Calculations on vacant O site near the boundary between non-crystalline HfO2 and non-crystalline InGa3Zn2O8 (2.0 Å into the amorphous HfO2 from interface 2, total charge +2, reaction: H in the O vacancy + H on a nearby anion → the vacancy + H2) with HISS (remark: one path at one site in one model; the reactants have a lower arrangement; not checked against measurements) yield an E_a,fwd of 1.04 eV and an energy change of the reaction (products minus reactants) of 0.91 eV.

With r2SCAN+rVV10, we obtain for bis(ethylcyclopentadienyl)ruthenium adsorbed on a full inhibitor layer of ethanol (bound by EtOH + OH* → C2H5O* + H2O; 5.9 per nm²), less one molecule per cell, on a-HfO2 with a surface OH coverage of 6.7 per nm² (slab cell with a surface area of 1.19 nm²) (remark: one patch of a glass that a learned potential made) a shortest H(molecule)–H(inhibitor) distance of 2.09 Å, a Ru height of the precursor above the pristine layer's top heavy atom of 0.1 Å and a Bader net charge of the adsorbate of 0.01 e.

Calculations on gaseous AsN (name: arsenic mononitride) with ωB97X-D3(BJ) yield an As–N distance of 1.594 Å.

With B2GP-PLYP-D3(BJ)//ωB97X-D3(BJ), we obtain for gaseous MoH2Cl2⁺ (quartet, rearranged, cation of: dichlorodihydridomolybdenum) (remark: a ground state's spin is unsure) a ΔE_elec (doublet − quartet) of -0.01 eV.

With r2SCAN, we obtain for N-doped Ru(0001)/bcc Ta(110) coincidence interface (most stable site, solute coverage 1 per 0.76 nm², surface-cell ratio 6:5, rotation angle 19.5°, Ta strain 0.2% and -1.8%) (remark: an idealized interface, with no sites tried inside the Ta) a shortest N-Ta distance from the solute of 2.01 Å, a Bader charge on the N solute atom of -1.72 e and a nitrogen solute atomic volume from Voronoi analysis of 10.6 Å3.

Calculations on the band of the rock of NH2 bonded to Si (2 modes per cell) at the reacting site after the step N-H* + Hf(NEtMe)4 → N-Hf(NEtMe)3* + HNEtMe on (101) surface of α-cristobalite SiO2 with 4.9 NH2 groups per nm² (A_cell = 1.6 nm²) with PBEsol (remark: not checked against measurements; one of several forms of this termination; the product may have lower forms; rough, from few k-points) yield an IR intensity per cell summed over both in-plane directions of 280 km/mol.

Calculations on a polycrystalline CsCl-type NiAl interconnect line with a 1 nm nonconducting liner (AR = 2 (depth/width), T = 295 K, fully diffuse walls (p = 0), grain size equal to line width) with r2SCAN + a Boltzmann-Landauer line model (remark: not checked against measurements; some of the line model's inputs missed their lab checks; the grain boundaries' resistance may not be converged; the grain boundaries' resistance may depend on the cell) yield a R/L (w_trench = 8 nm) of 3000 Ω/μm, a R/L (w_trench = 10 nm) of 1440 Ω/μm, a R/L (w_trench = 15 nm) of 415 Ω/μm, a R/L (w_trench = 20 nm) of 183 Ω/μm, a R/L (w_trench = 50 nm) of 17.1 Ω/μm and a R/L (w_trench = 12 nm) of 811 Ω/μm.

Calculations on a suspended (100)-oriented film, 0.69 nm in thickness, of AsNb [I4_1md] (4 monolayers, 300 K, transport along [001]) with RPBE on rescaled r2SCAN geometries (remark: not checked against measurements; a slightly lower magnetic state may exist) yield a ballistic conductance normalised to width of 2.15 G₀/nm, a Sharvin conductance per unit area of 0.238 ×10¹⁵ S/m², a specific ballistic conductance (G/A) divided by its bulk value of 10.8 and a σ/σ_bulk in the constant relaxation time approximation with τ = τ_bulk of 7.83.

With r2SCAN+rVV10, we obtain for one Na atom on free-standing pristine monolayer 1T-PtSe2 (at the transition state for passing through) a normal distance to the central plane of the 2D layer of 0.01 Å, a Bader partial charge of sodium of 0.81 e, a Hirshfeld magnetic moment of Na of 0.02 Bohr magnetons, a total magnetic moment of 1 Bohr magnetons, a minimum Na–Pt distance of 2.46 Å and a minimum Na–Se distance of 2.67 Å.

Calculations on the third intermediate in the aqueous cleavage of the Si-C bond of SiF3-CH3 (a cluster model of a low-k organosilicate) by acid hydrolysis with H3O⁺ (3 further explicit waters, etchant at 1 mol/L, associative path; at this point: adduct) with B3LYP-D4/C-PCM yield a Si–C(leaving group) distance of 1.847 Å, a d(Si–O) of the new bond of 2.019 Å and an angle between the newly formed bond and the leaving-group bond of 87 °.

Calculations on platinum replacing indium in GaInO4Zn [R3m] (ordered cell, defect charge +1) with HSE06 (remark: its small supercell probably lowers the symmetry) yield a separation between the platinum atom and each of its 6 nearest oxygen atoms of 2.04 Å and a spring constant along the Pt–O axis for each of the 6 nearest O atoms of 10.2 eV/Å².

With r2SCAN+rVV10, we obtain for the reaction Ta(NtBu)(NMe2)3 → TaC10H27N4* (in which the surface's N-Si bond parts; Ta(NtBu)(NMe2)3 = (tert-butylimido)tris(dimethylamido)tantalum) on amorphous Si3N4 with 4.3 NH2 and 4.3 NH per 100 Å² of surface (slab cell with a surface area of 1.16 nm²) (remark: this method missed its lab check on barriers; crowded by its periodic images; its edge-sharing tetrahedra may be unusually reactive; one patch of a glass that a learned potential made; the slab has a lower form) an activation barrier from the adsorbed state of 1.24 eV.

With HSE06 on r2SCAN+rVV10 geometries, we obtain for wurtzite AlN with Mg on 8.33% of the cation sites and Si on 8.33% of the cation sites ((0001) film at +1% biaxial strain, one quasi-random Al40Mg4Si4N48 cell) (remark: this method missed its lab check) a theoretical bandgap (counting any defect levels) of 4.79 eV.

Calculations on Be on W's site in amorphous W2N (mean over sites) with r2SCAN (remark: not checked against measurements; a learned potential made the glass; sites were chosen for an easy hop of the host's atom) yield an energy gained on bringing a W vacancy from far away to a neighbouring site of -0.14 eV and an activation energy of the vacancy hop relative to that of W itself (difference in barriers minus vacancy binding) of -0.74 eV.

Calculations on the Ta (bcc) Sigma 19 (532)/[-111] symmetric tilt boundary with r2SCAN (remark: not checked against measurements) yield a work of cohesion of the perfect crystal across the grain-boundary planes of 5.73 J m-2.

Calculations on the gas-phase dissociation SiH2FBr → SiHFBr + H with r2SCAN-D4//ωB97X-D3(BJ) (remark: not checked against measurements) yield a bond dissociation energy at 0 K of 3.73 eV.